First-principles data

1. amorphous In-Ga-Zn oxide (In:Ga:Zn = 1:1:2), H atom (neighbours Ga at 1.51 Å (which has 3 O), Zn at 2.15 Å (4 O); nearest O at 2.14 and 2.47 Å) at an O vacancy with one H 3.4 Å away (charge 0; as H on metal; the missing O was bonded to 2 Ga and 1 Zn; the metals nearest to the vacant site are Ga at 1.3 Å, Ga at 2.0 Å, Zn at 2.6 Å, Zn at 3.1 Å and Zn at 3.4 Å): HSE06 on r²SCAN geometries (remark: not checked against measurements; a learned potential made the glass; this form is never the stable one in HSE06) isotropic ¹H HFCC 3.4 MHz, principal ¹H hyperfine coupling constant of least magnitude 1.8 MHz, principal value of A(¹H) with the second-largest magnitude 2.5 MHz, largest-magnitude principal value of the ¹H hyperfine tensor 5.8 MHz